Computed values

- Zr₂CuP₂ (space group No. 194): PET-MAD-S 1.6 (machine-learned potential) bulk modulus K 141 GPa
- La4GeSi3 (space group Pmm2): WC DOS near EF (about ±0.4 eV) 0.820 states/eV per atom
- Lu₆Al₂CO (space group No. 123), m/n superlattice, m = 1, n = 1: vdW-DF-C09 (remark: doubtful: it includes the strain energy of another functional's geometry) enthalpy of formation -0.99 eV per atom
- AlAg (space group P-3m1), 2 + 2 superlattice: DFT-LDA bulk modulus K 108 GPa